DFT results

At the SG4 level, the (110) surface of Ni₄ZnAl₃ (space group P4/mmm) (8.1 Å film) shows a workfunction of 4.8 eV. At the r2SCAN level, a (101)-oriented film of Ti₄SiBi₂ (about 9 Å thick (on the ordered crystal's own axes), with Hf for the outermost Ti) shows a workfunction of 3.6 eV. At the HSE06 level, the (10-10) surface of MgYAl (space group P63/mmc) (8.7 Å film) shows a workfunction of 3.6 eV. At the PBEsol level, the (010) surface of YSc5P6 (space group C2/m) (16.9 Å film) shows a workfunction of 4.4 eV. According to PBEsol, a (0001) film of Ti2W3 (about 9 Å thick ({111} on the underlying cubic axes), with Ta for the outermost Ti) has a workfunction of 3.7 eV. According to PBEsol+SOC, the (100) surface of ZrCoSi₃ (space group Cmmm) (3.8 Å film) (remark: doubtful) has a workfunction of 4.6 eV. At the LDA level, the (101) surface of Zr₄NiGa (space group P4/mcc) (8.2 Å film) shows a workfunction of 3.9 eV. At the r2SCAN+rVV10 level, the (100) surface of La₃Fe₂B₂N₃ (space group I4/mmm) (5.5 Å film) shows a workfunction of 2.9 eV. At the r2SCAN level, the (101) surface of ordered TiIn₀.₈Al₀.₂ (space group P4/mmm) (11.6 Å film) shows a workfunction of 3.7 eV. According to r2SCAN, the (11-20) surface of YGaGe (space group P3m1) (4.1 Å film) has a workfunction of 4.3 eV. At the r2SCAN level, the (010) surface of PtAuGa2 (space group Pmc21) (12.7 Å film) shows a workfunction of 4.6 eV. At the optB86b-vdW level, the (100) surface of Pt₅Sn (space group Cmmm) (10.0 Å film) shows a workfunction of 5.4 eV.